crystal; symmetry; system; method; remark; result
single Ir adatom at a B-type step on Ir(111) with Sb in every other edge site; -; -; r2SCAN+rVV10; "this method missed its lab check on barriers; the search for paths was incomplete; the adatom is metastable, as it's lower once it enters or rearranges the surface; a saddle lies slightly off the traced path; the added element's arrangement is assumed"; "hopping barrier on the upper terrace 0.327 eV; hopping barrier along the step's foot 0.869 eV; barrier for descending the step by a hop, from its upper edge 1.082 eV; Ehrlich-Schwoebel barrier by a hop (descent saddle less terrace saddle) 0.798 eV; barrier for descending the step by exchange, from its upper edge 0.491 eV; Ehrlich-Schwoebel barrier by exchange (descent saddle less terrace saddle) 0.207 eV"
a shorted capacitor of wurtzite GaN (0001) between B-ended TiB2(0001) electrodes; -; 8 cation planes thick, AlB2-type TiB2 strained to fit the film, abrupt single-domain model; LDA on r2SCAN+rVV10 geometries; "the same calculation in r2SCAN+rVV10 missed its lab check; the electrode is strained by up to 5.2%; carriers spilled into the film in r2SCAN+rVV10, so barriers and fields reflect a pinned band edge, not the interface; includes any change in the interface's bonding"; change in the electron barrier on polarization switching (pointing away from the electrode minus toward it) -1.32 eV
ferroelectric orthorhombic (Pca2_1) HfO2 with 3.12% uncompensated oxygen vacancies (per O site); -; constrained to polar-phase (001) (ε_biaxial = 0%), own most stable orientation, Hf32O62 per cell; DFT (LDA); not checked against measurements; "shortest edge of the pseudocubic cell 4.974 Å; middle edge of the pseudocubic cell 4.976 Å; longest edge of the pseudocubic cell 5.182 Å"
am-InGaZnO4; -; "O atom (bonded to 2 In, 1 Ga and 1 Zn; 3.01 Å from the defect) at interstitial H (charge -1; as a hydroxyl; nearest metals Zn at 2.3 Å, Ga at 2.4 Å, Zn at 2.6 Å, Ga at 2.7 Å and Zn at 2.7 Å)"; DFT (r2SCAN); "such values missed their lab check; a learned potential made the glass; the structure isn't a minimum in HSE06; it may ionize in a larger cell; metals trap two of the electrons, and in HSE06 such forms are almost never as stable as charge +1; includes a lasting rearrangement of the glass; the sign means little, as η is near 1"; "quadrupole coupling C_Q of ¹⁷O 1.62 MHz; field-gradient asymmetry η 0.97"
TiSi2; Fddd; sulfur trapped by the silicon vacancy, S coordination: 5 Ti + 7 Si, incl. E_f of the Si vacancy, μ_S from S2(g), μ_Si from elemental Si; PBEsol on rescaled r2SCAN geometries; not checked against measurements; "solution energy (without zero-point energy) -1.05 eV; solution energy (with zero-point energy from r2SCAN) -1.02 eV"
amorphous In-Ga-Zn oxide (In:Ga:Zn = 1:2:1); -; "Ga atom (neighbours O at 1.88, 1.93, 1.96 and 2.02 Å; H at 1.60 Å; nearest metal Ga at 2.80 Å; 1.6 Å from the defect) at an O vacancy holding one H (charge -1; as H on metal; the missing O was bonded to 1 In and 2 Ga; nearest metals In at 1.6 Å, Ga at 1.7 Å, Ga at 2.0 Å, Zn at 3.4 Å and In at 3.8 Å)"; DFT (r2SCAN); "such values missed their lab check; a learned potential made the glass; metals trap two of the electrons, and in HSE06 such forms are almost never as stable as charge +1; the sign means little, as η is near 1"; "quadrupole coupling C_Q of ⁷¹Ga -25.3 MHz; field-gradient asymmetry η 0.96"
W(110) (clean surface); -; "reaction SiMe3(NEt2) → C7H18NSi* + H* (by C-H scission; SiMe3(NEt2) = (diethylamino)trimethylsilane), surface cell area 1.13 nm²"; rev-vdW-DF2//r2SCAN+rVV10; r2SCAN+rVV10 missed its lab check on barriers; "activation barrier (from the adsorbed state) 0.42 eV; transition-state energy (relative to the separated reactants) -0.49 eV"
amorphous SiOₓ with x = 1.75 (modelled as Si40O70); -; reaction Si-Si + HF → Si-F + H-Si of one molecule with one Si-Si bond, at one 2.35 Å bond picked for a low product, with the attacked Si bonded to 3 O and 1 Si, and the leaving Si to 3 O and 1 Si at angles of 106°, 111° and 113° to the bond; r2SCAN+rVV10; "this method missed its lab check on reaction energies; the glass is a bond-switching model"; reaction energy (from the free gas and the empty glass, negative if favourable) -1.98 eV